Calculations on rhombohedral TiMoC in R3m, no. 160 with PET-OMat-S (machine-learned potential) (remark: doubtful: the cell is unstable against strain in DFT) yield a compression modulus of 204 GPa.